First-principles data

V2CrMo2 (I4mm)
functional: MACE-MPA-0 (machine-learned potential)
atomic volume: 14.0 Å^3/atom

BeHgZn3S3Te2 (No. 8)
functional: r2SCAN+rVV10
atomic volume: 22.5 Å^3/atom

Ba$_2$HgTe$_2$F$_2$ (#115)
functional: PBEsol+D3
atomic volume: 26.9 Å^3/atom

In$_4$Ga$_2$AsP$_3$Sb$_2$ (#1)
functional: r2SCAN
atomic volume: 27.0 Å^3/atom